DFT results

formula & system & functional & remark & result \\
\hline
In-Zn-O in the amorphous phase (In:Zn at. ratio 1:2) & O atom (of a hydroxyl; neighbours Zn at 1.98 Å (which has 4 O), Zn at 2.07 Å (4 O), Zn at 2.08 Å (4 O); H at 1.003 Å; 1.0 Å from the defect) at interstitial H (charge -1; as a hydroxyl; nearest metals Zn at 2.2 Å, Zn at 2.4 Å, Zn at 2.5 Å, Zn at 2.5 Å and Zn at 2.6 Å) & HSE06 on r²SCAN geometries & such values missed their lab check; a learned potential made the glass; it may ionize in a larger cell; metals trap two of the electrons, and in HSE06 such forms are almost never as stable as charge +1; includes a lasting rearrangement of the glass & nuclear quadrupole coupling constant C_Q of ¹⁷O -3.70 MHz; asymmetry parameter of the nuclear quadrupole interaction 0.18 \\
amorphous In-Ga oxide (In:Ga = 1:2) & O atom (bonded to 1 In and 2 Ga; 2.34 Å from the defect) at an O vacancy holding one H (charge -1; as H on metal; the missing O was bonded to 3 Ga; nearest metals Ga at 1.6 Å, In at 2.2 Å, Ga at 2.3 Å, Ga at 2.9 Å and Ga at 3.4 Å) & r²SCAN & such values missed their lab check; a learned potential made the glass; metals trap two of the electrons, and in HSE06 such forms are almost never as stable as charge +1 & nuclear quadrupole coupling constant C_Q of ¹⁷O 5.06 MHz; asymmetry parameter of the nuclear quadrupole interaction 0.41 \\
Ga-Zn-O in the amorphous phase (Ga:Zn at. ratio 1:1) & O atom (bonded to 1 Ga and 2 Zn; 2.37 Å from the defect) at an O vacancy (charge +2; the missing O was bonded to 2 Ga and 2 Zn; nearest metals Ga at 1.8 Å, Ga at 2.0 Å, Zn at 2.1 Å, Zn at 2.6 Å and Zn at 3.4 Å) & LAK on r²SCAN geometries & such values missed their lab check; a learned potential made the glass & nuclear quadrupole coupling constant C_Q of ¹⁷O 4.72 MHz \\
amorphous In-Ga-Zn oxide (In:Ga:Zn = 2:1:2) & O atom (bonded to 1 Ga and 2 Zn; 2.77 Å from the defect) at interstitial H (charge -1; as H on metal; nearest metals Zn at 1.6 Å, Ga at 2.9 Å, In at 3.0 Å, Zn at 3.0 Å and In at 3.5 Å) & r²SCAN & such values missed their lab check; a learned potential made the glass; usually not the lowest form at this charge & nuclear quadrupole coupling constant C_Q of ¹⁷O 5.06 MHz; asymmetry parameter of the nuclear quadrupole interaction 0.43 \\
Ga-Zn-O in the amorphous phase (Ga:Zn at. ratio 5:1) & O atom (bonded to 4 Ga; 3.73 Å from the defect) at interstitial H (charge -1; as H on metal; nearest metals Ga at 1.7 Å, Zn at 1.7 Å, Ga at 3.0 Å, Ga at 3.1 Å and Ga at 3.2 Å) & r²SCAN & such values missed their lab check; a learned potential made the glass; usually not the lowest form at this charge; includes a lasting rearrangement of the glass & nuclear quadrupole coupling constant C_Q of ¹⁷O -2.12 MHz; asymmetry parameter of the nuclear quadrupole interaction 0.86 \\
Ga-Zn-O in the amorphous phase (Ga:Zn at. ratio 2:1) & O atom (bonded to 2 Ga and 1 Zn; 2.97 Å from the defect) at an O vacancy holding one H (charge -1; as H on metal; the missing O was bonded to 3 Ga; nearest metals Ga at 1.2 Å, Ga at 1.8 Å, Ga at 2.8 Å, Ga at 2.9 Å and Zn at 3.5 Å) & LAK on r²SCAN geometries & such values missed their lab check; a learned potential made the glass; metals trap two of the electrons; the sign means little, as η is near 1 & nuclear quadrupole coupling constant C_Q of ¹⁷O -3.52 MHz \\
In-Ga-Zn oxide (amorphous, 5:1:6 metal atomic ratio) & O atom (neighbours Zn at 2.01 Å (which has 4 O), Zn at 2.03 Å (5 O), Zn at 2.04 Å (3 O), Zn at 2.05 Å (5 O); 3.37 Å from the defect) at an O vacancy with one H 2.4 Å away (charge -1; as H on metal; the missing O was bonded to 1 In and 2 Zn; the metals nearest to the vacant site are Zn at 1.5 Å, Zn at 1.6 Å, In at 2.4 Å, Zn at 2.8 Å and Zn at 2.9 Å) & LAK on r²SCAN geometries & such values missed their lab check; a learned potential made the glass; it may ionize in a larger cell; metals trap two of the electrons, and in HSE06 such forms are almost never as stable as charge +1 & nuclear quadrupole coupling constant C_Q of ¹⁷O -1.67 MHz; asymmetry parameter of the nuclear quadrupole interaction 0.81 \\
amorphous InGaZnO4 with a low mass density of 5.24 g cm⁻³ & O atom (neighbours Ga at 1.84 Å (which has 4 O), Ga at 1.89 Å (4 O), Zn at 2.01 Å (5 O); 2.53 Å from the defect) at an O vacancy with one H 3.9 Å away (charge -1; as H on metal; the missing O was bonded to 2 In and 1 Ga; the metals nearest to the vacant site are In at 1.6 Å, In at 2.0 Å, In at 2.9 Å, In at 3.5 Å and Ga at 3.5 Å) & LAK on r²SCAN geometries & such values missed their lab check; a learned potential made the glass; metals trap two of the electrons, and in HSE06 such forms are almost never as stable as charge +1 & nuclear quadrupole coupling constant C_Q of ¹⁷O 4.42 MHz; asymmetry parameter of the nuclear quadrupole interaction 0.40 \\
In-Ga-O in the amorphous phase (In:Ga at. ratio 3:1) & O atom (bonded to 3 In and 1 Ga; 3.64 Å from the defect) at interstitial H (charge -1; as H on metal; nearest metals In at 2.0 Å, In at 2.1 Å, In at 2.1 Å, In at 2.4 Å and In at 4.0 Å) & HSE06 on r²SCAN geometries & such values missed their lab check; a learned potential made the glass; usually not the lowest form at this charge & nuclear quadrupole coupling constant C_Q of ¹⁷O -2.12 MHz \\
In-Ga-O in the amorphous phase (In:Ga at. ratio 2:1) & O atom (bonded to 2 In and 2 Ga at 1.87 to 2.33 Å), defect-free, quenched sample 4 & r²SCAN & such values missed their lab check; a learned potential made the glass & nuclear quadrupole coupling constant C_Q of ¹⁷O -2.62 MHz; asymmetry parameter of the nuclear quadrupole interaction 0.66 \\
amorphous In-Ga-Zn oxide (In:Ga:Zn = 3:2:1) & O atom (bonded to 2 In and 2 Zn; 3.80 Å from the defect) at an O vacancy (charge 0; the missing O was bonded to 2 In, 1 Ga and 1 Zn; nearest metals In at 1.7 Å, Ga at 1.8 Å, Zn at 2.2 Å, In at 2.4 Å and In at 3.4 Å) & LAK on r²SCAN geometries & such values missed their lab check; a learned potential made the glass & nuclear quadrupole coupling constant C_Q of ¹⁷O -1.62 MHz \\
In-Ga-Zn oxide (amorphous, 2:1:3 metal atomic ratio) & O atom (bonded to 2 In and 2 Zn at 1.95 to 2.25 Å), defect-free, quenched sample 4 & HSE06 on r²SCAN geometries & such values missed their lab check; a learned potential made the glass & nuclear quadrupole coupling constant C_Q of ¹⁷O 1.68 MHz \\
In-Zn-O in the amorphous phase (In:Zn at. ratio 2:1) & O atom (bonded to 4 In; 3.12 Å from the defect) at an O vacancy (charge 0; the missing O was bonded to 1 In and 2 Zn; nearest metals Zn at 1.7 Å, In at 1.8 Å, Zn at 2.4 Å, In at 3.5 Å and In at 3.5 Å) & HSE06 on r²SCAN geometries & such values missed their lab check; a learned potential made the glass; includes a lasting rearrangement of the glass & nuclear quadrupole coupling constant C_Q of ¹⁷O 2.72 MHz \\
In-Zn-O in the amorphous phase (In:Zn at. ratio 1:5) & O atom (bonded to 1 In and 3 Zn; 3.27 Å from the defect) at an O vacancy holding one H (charge -1; as H on metal; the missing O was bonded to 2 In and 1 Zn; nearest metals In at 1.7 Å, Zn at 1.8 Å, In at 2.6 Å, Zn at 2.8 Å and In at 3.0 Å) & HSE06 on r²SCAN geometries & such values missed their lab check; a learned potential made the glass; it may ionize in a larger cell; metals trap two of the electrons, and in HSE06 such forms are almost never as stable as charge +1 & nuclear quadrupole coupling constant C_Q of ¹⁷O 1.54 MHz \\
In-Ga-Zn oxide (amorphous, 1:3:6 metal atomic ratio) & O atom (bonded to 1 Ga and 3 Zn; 3.29 Å from the defect) at an O vacancy holding one H (charge -1; as H on metal; the missing O was bonded to 1 Ga and 3 Zn; nearest metals Zn at 1.9 Å, Zn at 2.0 Å, Ga at 2.1 Å, Zn at 2.7 Å and Ga at 2.8 Å) & HSE06 on r²SCAN geometries & such values missed their lab check; a learned potential made the glass; metals trap two of the electrons, and in HSE06 such forms are almost never as stable as charge +1 & nuclear quadrupole coupling constant C_Q of ¹⁷O 2.45 MHz \\
In-Ga-Zn oxide (amorphous, 1:2:1 metal atomic ratio) & O atom (bonded to 3 In and 1 Ga at 1.88 to 2.39 Å), defect-free, quenched sample 8 & HSE06 on r²SCAN geometries & such values missed their lab check; a learned potential made the glass & nuclear quadrupole coupling constant C_Q of ¹⁷O -2.32 MHz \\
In-Ga-Zn oxide (amorphous, 3:1:1 metal atomic ratio) & O atom (bonded to 3 In and 1 Zn at 2.01 to 2.21 Å), defect-free, quenched sample 5 & HSE06 on r²SCAN geometries & such values missed their lab check; a learned potential made the glass & nuclear quadrupole coupling constant C_Q of ¹⁷O -1.71 MHz \\
In-Ga-Zn oxide (amorphous, 1:3:2 metal atomic ratio) & O atom (bonded to 1 In, 1 Ga and 2 Zn at 1.95 to 2.13 Å), defect-free, quenched sample 8 & r²SCAN & such values missed their lab check; a learned potential made the glass & nuclear quadrupole coupling constant C_Q of ¹⁷O 2.61 MHz; asymmetry parameter of the nuclear quadrupole interaction 0.86 \\
Ga-Zn-O in the amorphous phase (Ga:Zn at. ratio 1:2) & O atom (bonded to 1 Ga and 2 Zn; 3.23 Å from the defect) at interstitial H (charge +1; as a hydroxyl; nearest metals Zn at 2.5 Å, Ga at 2.5 Å, Zn at 2.6 Å, Zn at 2.9 Å and Zn at 3.1 Å) & LAK on r²SCAN geometries & such values missed their lab check; a learned potential made the glass & nuclear quadrupole coupling constant C_Q of ¹⁷O 3.05 MHz \\
In-Zn-O in the amorphous phase (In:Zn at. ratio 5:1) & O atom (bonded to 3 In; 3.40 Å from the defect) at an O vacancy holding two H (charge 0; as two H on metals; the missing O was bonded to 2 In and 1 Zn; nearest metals Zn at 2.0 Å, In at 2.2 Å, In at 2.5 Å, Zn at 2.7 Å and In at 3.5 Å) & LAK on r²SCAN geometries & such values missed their lab check; a learned potential made the glass; includes a lasting rearrangement of the glass & nuclear quadrupole coupling constant C_Q of ¹⁷O -3.46 MHz \\
In-Ga-Zn oxide (amorphous, 10:1:1 metal atomic ratio) & O atom (bonded to 4 In; to 3 In without the defect; 3.57 Å from the defect) at an O vacancy holding one H (charge -1; as H on metal; the missing O was bonded to 2 In and 1 Ga; nearest metals In at 1.6 Å, In at 2.1 Å, Ga at 2.4 Å, Zn at 3.6 Å and In at 3.9 Å) & HSE06 on r²SCAN geometries & such values missed their lab check; a learned potential made the glass; it may ionize in a larger cell; metals trap two of the electrons, and in HSE06 such forms are almost never as stable as charge +1 & nuclear quadrupole coupling constant C_Q of ¹⁷O 2.64 MHz \\
In-Ga-Zn oxide (amorphous, 2:3:1 metal atomic ratio) & O atom (bonded to 2 In, 1 Ga and 1 Zn; 3.34 Å from the defect) at an O vacancy (charge +2; the missing O was bonded to 1 In, 2 Ga and 1 Zn; nearest metals In at 2.0 Å, Ga at 2.0 Å, Zn at 2.2 Å, Ga at 2.4 Å and Ga at 3.4 Å) & HSE06 on r²SCAN geometries & such values missed their lab check; a learned potential made the glass; includes a lasting rearrangement of the glass & nuclear quadrupole coupling constant C_Q of ¹⁷O 5.05 MHz \\
In-Ga-Zn oxide (amorphous, 4:1:1 metal atomic ratio) & O atom (bonded to 2 In and 1 Ga; 2.61 Å from the defect) at an O vacancy with one H 2.5 Å away (charge -1; as H on metal; the missing O was bonded to 4 In; the metals nearest to the vacant site are In at 1.9 Å, In at 2.0 Å, In at 2.0 Å, In at 2.4 Å and In at 3.7 Å) & r²SCAN & such values missed their lab check; a learned potential made the glass; the structure isn't a minimum in HSE06; it may ionize in a larger cell; metals trap two of the electrons, and in HSE06 such forms are almost never as stable as charge +1; includes a lasting rearrangement of the glass & nuclear quadrupole coupling constant C_Q of ¹⁷O 5.10 MHz; asymmetry parameter of the nuclear quadrupole interaction 0.26 \\
amorphous In-Ga oxide (In:Ga = 1:1) & O atom (bonded to 2 In and 1 Ga; 2.55 Å from the defect) at an O vacancy holding two H (charge 0; as two H on metals; the missing O was bonded to 2 In and 1 Ga; nearest metals Ga at 1.7 Å, In at 2.2 Å, In at 2.2 Å, In at 3.6 Å and Ga at 3.7 Å) & LAK on r²SCAN geometries & such values missed their lab check; a learned potential made the glass & nuclear quadrupole coupling constant C_Q of ¹⁷O 5.43 MHz \\